Simulation summary

oxygen vacancy near the interface of (110)-oriented In0.5Ga0.5As with Al2O3, 4.2 Å into the amorphous Al2O3 from interface 2, the lower (110) face of In0.5Ga0.5As against Al2O3, at a site bonded to 3 Al by r²SCAN (remark: one site in one model; one charge is only metastable; the same calculation in HSE06 missed its lab check) => ε(+1/0) − E_VBM, In0.5Ga0.5As 0.30 eV